First-principles data

Formula & Symmetry & System & Method & Remark & Result \\
\hline
ScAl7N8 & Cm & point defect Ag_Sc, chemically ordered alloy & DD-RSH-CAM & less sure for a partly filled d or f shell; the carriers may be the host's own; a charge may not be stable & trap level E_t − E_v (+1/+4) 0.71 eV; trap depth E_c − E_t (+1/+4) 5.31 eV \\
amorphous InGaZnO4 (cooled at 3 K/ps) & - & O atom (bonded to 1 In and 3 Zn; 3.76 Å from the defect) at an O vacancy (charge 0; the missing O was bonded to 1 In, 1 Ga and 2 Zn; nearest metals In at 1.5 Å, Ga at 1.8 Å, Zn at 2.2 Å, Zn at 2.7 Å and Ga at 3.5 Å) & HSE06 on r2SCAN geometries & such values missed their lab check; a learned potential made the glass; includes a lasting rearrangement of the glass; the sign means little, as η is near 1 & ¹⁷O quadrupole coupling constant (C_Q) 2.02 MHz \\
the product complex of the gas-phase silylation WH2Cp2 + SiH4 → WH2(SiH3)Cp + CpH & - & singlet & ωB97X-D3(BJ) & - & W–C distance (bond broken in the reaction) 2.24 angstrom; Mayer bond order for the tungsten–carbon bond that undergoes cleavage in the reaction 2.55; H–Si distance (bond broken in the reaction) 3.14 angstrom; Mayer bond order for the hydrogen–silicon bond that undergoes cleavage in the reaction 0.00; r(W–Si) for the bond made in the reaction 2.49 angstrom; MBO of the W–Si bond that forms in the reaction 0.87 \\
bare Ru(0001) & - & surface Ru atom (bonded to H and 9 Ru, and to N of the adsorbate; 0.1 Å above the adsorbate-free surface's top heavy atom) beside the adsorbed product of the step NH2* → NH* + H* (earlier: NH2 is adsorbed alone), coverage 0.99 per nm² & r2SCAN on r2SCAN+rVV10 geometries & the product may have lower forms & ground-state q_Bader(Ru) 0.25 e; Ru Bader charge (core-hole state, incl. hole charge) -0.07 e \\
an adatom of Mo on free-standing monolayer 2H-WS2 & - & - & HSE06 & the same atoms are lower as another defect; such values missed their lab check & trap level E_t − E_v (0/+1) 1.44 eV; trap depth E_c − E_t (0/+1) 0.92 eV; charge-state transition energy E(+1/0) on the absolute vacuum scale -4.67 eV \\
2×1-reconstructed Si(001) with rebonded SB steps, otherwise H-terminated & - & reaction H2S(g) → SH* + H* (dissociative adsorption) at two neighbouring rebonded atoms at a step's foot (bare Si and bare Si), 4.73 nm² surface cell & r2SCAN+rVV10 & the saddle may be that of another motion & transition-state interatomic distance of the S–Si bond made in the reaction 2.41 angstrom; transition-state interatomic distance of the H–Si bond made in the reaction 3.45 angstrom; R(S-H) in the transition-state geometry, bond broken 1.35 angstrom; lower bound on the imaginary frequency of the transition state 184 1/cm \\
α-quartz SiO2(0001) with 9.7 geminal silanols per nm², then modified (added HCl: 4.2 per nm²) & - & recoil ejection of H3O from the surface, kick along the outward normal to the group H3O as a whole, which has no covalent bonds to the surface and whose O is outermost, 1.44 nm² cell at 0 K, one trajectory after a recoil of 7.099 eV & r2SCAN molecular dynamics & - & atomic-sphere magnetic moment of the H3O group at t = 6.37 fs 0.00 Bohr magnetons; atomic-sphere magnetic moment of the H3O group at t = 12.84 fs 0.00 Bohr magnetons; atomic-sphere magnetic moment of the H3O group at t = 19.56 fs 0.00 Bohr magnetons; atomic-sphere magnetic moment of the H3O group at t = 25.76 fs 0.00 Bohr magnetons; atomic-sphere magnetic moment of the H3O group at t = 33.71 fs 0.00 Bohr magnetons; atomic-sphere magnetic moment of the H3O group at t = 40.41 fs 0.00 Bohr magnetons \\
AlMe3 adsorbed on fluorinated rutile GeO2(110), with 5.6 terminal F and 5.6 bridging F per nm² & - & coverage 0.93 per nm², reacted: split into AlCH3 (on F and O) and C2H6 (unbound), 2 Al-C bonds opened and 1 C-C bond formed & rev-vdW-DF2//r2SCAN+rVV10 & not checked against measurements; electrons probably enter the slab's conduction band, so it's sensitive to the cell and method; depends on the slab's thickness; counts from the monomer, though the vapour can be largely dimers & reactive adsorption energy relative to the gas-phase molecule (negative = exothermic) -3.02 eV \\
SiHCl3* dissociation to SiCl3* + H* over Si-terminated HfSi(210) (lattice constants b < c < a) & - & - & RPBE//rev-vdW-DF2 & it probably has a faster way to split & activation energy (E_a) relative to the adsorbed reactant state 0.01 eV; saddle-point energy with respect to the gaseous reactant -0.51 eV \\
beta-gallium oxide & C2/m & point defect Be_Ga, ground-state configuration in each charge state & r2SCAN & not checked against measurements & lowest principal value of the defect elastic dipole, q = -1, Fermi energy at the valence-band maximum (expansion positive) -9.0 eV; elastic dipole P_mid (intermediate eigenvalue, positive for outward expansion of the crystal), charge -1, E_F = VBM -8.8 eV; highest principal component of the elastic dipole tensor, P_max (charge state -1, Fermi level at the valence band maximum, positive for expansion of the host) -6.4 eV \\
the (11-23)[1-100] symmetric tilt grain boundary in AlB2-type TiB2 & - & - & r2SCAN & not checked against measurements & interfacial work of separation 4.36 J/m² \\
reaction MoH(EtCp)2* → MoH(EtCp)* + (EtCp)* on Mo(110) & - & - & rev-vdW-DF2 & this method puts whole depositions too far uphill & reaction energy with each species adsorbed separately -0.27 eV \\
nitrogen incorporated in place of oxygen in an amorphous oxide of In, Ga and Zn in the atomic ratio 5:1:6 & - & site: O, original first shell: 3 Zn at 1.94/1.97/2.03 Å + 1 In at 2.10 Å & HSE06 (relaxed in HSE06) & a learned potential made the glass; not checked against measurements, and a related check on crystals missed; one site in one model & trap depth E_c − E_t (0/+1) 0.44 eV; trap depth E_c − E_t (−1/0) 0.44 eV; trap level E_t − E_v (−1/+1) 1.73 eV; trap level E_t − E_v (0/+1) 1.73 eV; trap level E_t − E_v (−1/0) 1.74 eV \\
Ga- and Nb-codoped o-ZrO2 (Pca2₁), Ga at 3.12% and Nb at 3.12% of the cation sublattice & - & fully relaxed Zr30GaNbO64 supercell, one special quasi-random structure & HSE06 on r2SCAN+rVV10 geometries & not checked against measurements & calculated E_g (counting any defect levels) 4.64 eV \\
pre-reaction complex of the gas-phase oxidative addition W(CO)5 + HI → WHI(CO)5 & - & spin singlet & ωB97X-D3(BJ) & - & I–H distance (bond broken in the reaction) 1.62 angstrom; Mayer bond order for the iodine–hydrogen bond that undergoes cleavage in the reaction 0.95; r(W–I) for the bond made in the reaction 2.80 angstrom; MBO of the W–I bond that forms in the reaction 0.48; r(W–H) for the bond made in the reaction 3.56 angstrom; MBO of the W–H bond that forms in the reaction 0.00 \\
Ge-doped t-Hf0.5Zr0.5O2 (P42/nmc) with 3.12% cation substitution and 3.12% of O sites vacant, the vacancies left uncompensated & - & fully relaxed Zr16Hf15GeO62 supercell, one special quasi-random structure & r2SCAN+rVV10 & - & effective coordination number of O 3.3; average bond distance of O to its bonded neighbors 2.139 angstrom \\
the gas-phase dissociation TiEt → Ti + C2H5 & - & - & PBE0-D3(BJ)//ωB97X-D3(BJ) & not checked against measurements; a ground state's spin is unsure & bond dissociation energy at 0 K 2.20 eV \\
the gas-phase reaction AlMe2(iBu) → AlMe2 + iBu & - & - & a collision-limit estimate on CCSD(T)//PBE0-D3(BJ) & not checked against measurements & log10 of the upper limit to the high-pressure-limit rate constant (s⁻¹) at 200 °C -17.0; log10 of the upper limit to the high-pressure-limit rate constant (s⁻¹) at 300 °C -10.6; log10 of the upper limit to the high-pressure-limit rate constant (s⁻¹) at 400 °C -6.1 \\
B2 PdAl & Pm-3m & - & HSE06 & not checked against measurements & ρ₀ × λ, isotropic constant electron mean free path 8.09 ×10⁻¹⁶ Ω m² \\
amorphous In-Zn oxide (In:Zn = 1:3) & - & Zn atom (bonded to 4 O; 2.65 Å from the defect) at an O vacancy (charge +2; the missing O was bonded to 4 Zn; nearest metals Zn at 2.4 Å, Zn at 2.5 Å, Zn at 2.5 Å, Zn at 2.6 Å and Zn at 2.8 Å) & HSE06 on r2SCAN geometries & such values missed their lab check; a learned potential made the glass & ⁶⁷Zn NQCC (C_Q) 15.8 MHz \\
free-standing (111) slab of polar orthorhombic (Pca21) HfO2 with 5 cation layers & - & polar axis ∥ c, double-sided HCl adsorption at 1 per 45 Å² per face & r2SCAN+rVV10 & not checked against measurements; sensitive to the arrangement of H; the k-mesh can miss a band edge & bulk-referenced electron affinity (positive polarization face) 1.89 eV; electron affinity (EA) based on the bulk conduction band edge, on the face with negative polarisation charge 4.25 eV \\
O solute at an asymmetric Σ75 (3 -4 0)/(2 -11 10) boundary (θ = 52.2°) in BCC W & - & lowest-energy structure located, 2.66 solutes per nm² & PBEsol & not checked against measurements; the solute changed the boundary's structure; a lower structure may exist & per-solute average segregation energy vs. the ground-state site in bulk W, negative if bound -3.30 eV \\
Cu at the Σ11 (113)[1-10] symmetric tilt grain boundary in fcc Al & - & one solute atom per 0.93 nm² & RPBE & the same calculation in r2SCAN missed its lab check & ΔE_seg for the most stable segregation site, bulk Al substitutional reference (negative = attractive) -0.05 eV \\
zinc telluride & F-43m & undissociated 60° dislocation, Burgers vector 1/2⟨110⟩, line along ⟨110⟩, glide plane (111), core structure: glide set, with a 5/7 ring and a single period, dipole array with cores 21 Å apart & r2SCAN & this method missed its lab check; the cell has little or no gap, so it may not be converged; depends a little on where the elastic correction puts the line; the structures' cores lie at unlike spacings & core energy relative to the lowest-energy core structure in r2SCAN, average of the Te and Zn cores 0.066 eV/Å \\